Calculated properties

DFT-HSE06 gives interstitial Zr in monoclinic ZrO2 (space group P21/c) (charge -1, spin 1/2, about C1 symmetry, nucleus: Zr with 7 O at 2.14 to 2.31 Å and 1 Zr at 2.67 Å, with the most spin) (remark: hardly checked against measurements for such a metal; the orbital term is left out, and may be large; the isotropic part lacks core polarization) a ⁹¹Zr dipolar hyperfine term T (A∥ = a_iso + 2T) of -15.1 MHz.